compound; system; functional; remark; Ti 2p3/2 relative binding energy (substrate line set to zero) [eV]; ΔBE_initial(Ti 2p3/2) vs. substrate peak [eV]; final-state relaxation term in BE(Ti 2p3/2) − BE(substrate Ti 2p3/2) [eV]
TiN(111), with a full layer of NH in the places of the next N; "Ti atom (in Cl3Ti; bonded to 3 Cl, and to 3 N of the surface) of the adsorbed product of the step N-H* + TiCl4 → N-TiCl3* + HCl, coverage 1.08 per nm²"; r2SCAN ΔSCF on r2SCAN+rVV10 geometries; "its lab check passed, but had no case like this; an idealized termination; the product may have lower forms; less sure for a transition metal in a compound"; 1.16; 1.09; 0.07
pristine C54 TiSi2(001); "surface Ti atom (bonded to 8 Si, and to Cl of the adsorbate; 0.1 Å above the adsorbate-free surface's top heavy atom) beside reacted MoO2Cl2 (split into ClMoO2 (on Si and Ti) and Cl (on Ti)), adsorbed at a surface density of 0.64 × 10¹⁴ per cm²"; r2SCAN ΔSCF on r2SCAN+rVV10 geometries; "its lab check passed, but had no case like this; the thin slab distorts; the surface is metastable, as it has a lower form; other products may be lower"; 0.95; 1.20; -0.25